DFT results

## tetragonal MgLi2SiTe4 [I-42m]
hybrid DFT (HSE06) results
effective mass of electrons: 0.36 m0

## triclinic C14H4Br6N4 [P-1]
r²SCAN+D3(BJ)-ATM+SOC results
remark: doubtful
effective mass of electrons: 4.99 m0

## LiHgSeH [R-3m]
r²SCAN+rVV10 results
effective mass of electrons: 0.15 m0

## tetragonal Cs2TlCl5 [I4mm], uniaxial strain ε = -0.75% along [110]
HLE16 results
effective mass of electrons: 1.31 m0

## BeSnZnSe3 [P3m1]
DFT-PBEsol results
effective mass of electrons: 0.36 m0

## Mg2Cd4Se2S3Te [Cm], +5.4% shear strain between [100] and [010]
DFT (r2SCAN) results
effective mass of electrons: 0.16 m0

## hexagonal BN (boron nitride) [P-6m2], uniaxial strain ε = +2% along [1-100]
hybrid DFT (HSE06) results
remark: doubtful
effective mass of electrons: 0.72 m0

## tetragonal LiReO4 (lithium perrhenate) [I41cd]
DFT-PBEsol results
remark: doubtful: two programs disagree under PBEsol
effective mass of electrons: 5.39 m0